Simulation summary

tetragonal TiIrRuSn (I4̄m2) by LDA+SOC -> density of states N(E) averaged over approximately EF ± 0.2 eV 0.335 states/eV per atom